a-HfO<sub>2</sub> with a surface OH coverage of 6.7 per nm², reaction BuPO3H2 → O2P(OH)Bu* + H* (by O-H scission; BuPO3H2 = butylphosphonic acid), 1.19 nm² cell | r2SCAN+rVV10 (remark: one patch of a glass that a learned potential made) | net Bader charge of the reacting Hf atom at the TS: 2.75 e | net Bader charge of the reacting H atom at the TS: 0.67 e